crystal, system, method, remark, defect formation energy E_f for q = -1 [eV]
near-interface oxygen interstitial in SiO2/4H-SiC(1-100), "1.8 Å into the 4H-SiC from interface 2, bonded to 1 C + 1 Si at charge +2, bonded to 3 Si at charge -2, Fermi level at the VBM of 4H-SiC, against O2 molecules", HSE06, one site in one model; includes a wider rearrangement of the stack; not checked against measurements, 3.79